clean (110) surface of RuAl, surface Ru atom (bonded to 6 Al and 4 Ru, and to Ti and I of the adsorbate; 0.2 Å above the adsorbate-free surface's top heavy atom) beside intact adsorbed TiI4, at a coverage of 1.00/nm² | r²SCAN ΔSCF on r²SCAN+rVV10 geometries (remark: its lab check passed, but had no case like this; partly dissociated, with a bond stretched by over 18%; its calibration, in a metal, may not carry over; at best metastable, as a reacted form is lower) | core-level Ru 3d5/2 binding energy (from the Fermi level, calibrated to one measured line) 279.00 eV
isolated HfO2(111) slab of 5 cation planes constructed from the rhombohedral R3 phase, indexed on a 5.1 × 5.1 × 5.1 Å cell, at +1.5% biaxial strain, bare, faces named by its polarization as cut | r²SCAN+rVV10 (remark: not checked against measurements; the film left that phase as it relaxed, and what it became depends on the search) | excess stress per face along the cell's 7.24 Å edge (positive if tensile) -0.37 N/m | excess stress per face perpendicular to the cell's 7.24 Å edge (positive if tensile) 1.89 N/m | magnitude of the shear excess stress per face along the cell's 7.24 Å edge 1.38 N/m
an interstitial H2 molecule in amorphous In-Ga-Zn oxide (In:Ga:Zn = 1:3:6), mean over sites beside voids | HISS (remark: a learned potential made the glass; not checked against measurements) | lowest single-hop barrier (charge 0, from H2 to one H on metal and a hydroxyl) 0.58 eV | lowest single-hop barrier (charge 0, H2 moves to another place) 0.99 eV
the aqueous equilibrium [Cu(H2O)6]²⁺ + CH3O3S⁻ ⇌ [Cu(CH3O3S)(H2O)5]⁺ + H2O, ligand, in any protonation state: methanesulfonate | PBE0-D3(BJ)/SMD//B3LYP-D4 with 12 explicit outer waters (remark: the same calculation in ωB97M-V/SMD missed its lab check; the method's mean absolute error on like measurements is 2.2 log units) | log10 of the binding constant at 25 °C 3.4
SiO2(101) surface (α-cristobalite) bearing 4.9 OH/nm² as single silanols, reaction O-SiPh(OMe)2* + H2O → O-Si(OH)(OMe)2* + C6H6 (co-reactant's ligand exchange; following O-H* + SiPh(OMe)3 → O-SiPh(OMe)2* + MeOH; the grafted Si is bonded to one O of the surface), A = 1.63 nm² per surface cell | ωB97M-V//r²SCAN+rVV10 (remark: not checked against measurements) | adsorption energy before reaction (negative if bound) -0.72 eV | reaction energy (from the separated reactants to the separated products) -0.81 eV | reaction energy (from the separated reactants to the separated products, at the best site found) -1.04 eV | reaction energy (from the separated reactants to the adsorbed products, before desorption) -1.20 eV | desorption energy of the gaseous product 0.39 eV
atomic I adsorbed on Si-terminated PtSi(011) (axes b < a < c) precovered with 3.8 CH2CHCH2 per nm², in-plane cell area 1.58 nm² | r²SCAN+rVV10//rev-vdW-DF2 (remark: the same calculation in rev-vdW-DF2 missed its lab check on clean surfaces) | adsorption energy (negative if bound) -2.51 eV | change in adsorption energy from the clean surface (positive if weaker) 0.37 eV
amorphous 1:3:2 indium-gallium-zinc oxide, Ga atom (neighbours O at 1.84, 1.84 and 1.89 Å; H at 1.97 Å; nearest metal Ga at 2.85 Å; 1.79 Å from the defect) at an O vacancy holding one H (charge 0; as H on metal; the missing O was bonded to 3 Ga; nearest metals Ga at 1.8 Å, Ga at 1.8 Å, Ga at 2.0 Å, Ga at 3.5 Å and Zn at 3.5 Å) | r²SCAN (remark: a learned potential made the glass; it may ionize in a larger cell; this form is never the stable one in HSE06) | net s spin on the atom (in its PAW sphere) 0.033 electrons | net p spin on the atom (in its PAW sphere) 0.034 electrons | net d spin on the atom (in its PAW sphere) 0.014 electrons
amorphous In-Ga-Zn oxide (In:Ga:Zn = 5:1:6), In atom (neighbours O at 2.11, 2.13, 2.16, 2.19 and 2.21 Å; nearest metal Zn at 3.17 Å; 2.5 Å from the defect) at interstitial H (charge +1; as a hydroxyl; nearest metals Zn at 2.5 Å, In at 2.5 Å, Ga at 2.6 Å, Zn at 2.7 Å and Zn at 3.0 Å) | HSE06 on r²SCAN geometries (remark: such values missed their lab check, which had only other elements; a learned potential made the glass; includes a lasting rearrangement of the glass) | quadrupole coupling C_Q of ¹¹⁵In 300 MHz | field-gradient asymmetry η 0.14
Pd(111) with one top-layer Pd atom replaced by P | rev-vdW-DF2 | height of P above the clean surface's top atoms -0.42 Å | displacement of P from the lattice site 0.54 Å | distance from P to the nearest Pd 2.33 Å | Bader charge of P 0.18 e | largest displacement of a host atom 0.25 Å
gaseous aniline⁺, doublet, cation of: aniline | ωB97X-D3(BJ) | Hirshfeld charge on the NH2 group 0.35 e | Hirshfeld charge on the C atom that bears no H 0.12 e | least positive Hirshfeld charge on one CH group 0.09 e | most positive Hirshfeld charge on one CH group 0.15 e | Hirshfeld spin population on the NH2 group 0.30 | Hirshfeld spin population on the C atom that bears no H 0.12
gas-phase negative ion formation via e⁻ + CoFCl2 → CoCl2 + F⁻ | r²SCAN-D4//ωB97X-D3(BJ) (remark: not checked against measurements) | thermochemical threshold energy at 0 K 0.19 eV
near-surface diffusion of atomic H into the Pt(111) slab, the most weakly bound atom of an adsorbed layer of 14.8 H atoms/nm² (7 per cell), with the others left on the surface, from its most stable site on the surface to that up to 2.15 Å deep, no tunneling | RPBE + harmonic transition-state theory on rescaled rev-vdW-DF2 geometries and vibrations (remark: not checked against measurements) | log10 of the rate constant in s⁻¹ (200 °C) 3.8 | log10 of the rate constant in s⁻¹ (300 °C) 5.4 | log10 of the rate constant in s⁻¹ (400 °C) 6.5